Crystal, Symmetry, System, Functional, Remark, Defect formation energy [eV]
AlGa3B2P6, "Pm, No. 6", "neutral P-on-Ga antisite (P_Ga) (site 3 of 3), 24-atom simulation cell, with respect to the elemental phases", PBEsol+D3(BJ), doubtful: it includes the strain energy of another functional's geometry, 2.04